gas-phase dissociative electron attachment e⁻ + Ru(acac)3 → Ru(acac)2 + acac⁻, acac: acetylacetonato by B2GP-PLYP-D3(BJ)//ωB97X-D3(BJ) (remark: not checked against measurements) => thermochemical onset at 0 K 0.52 eV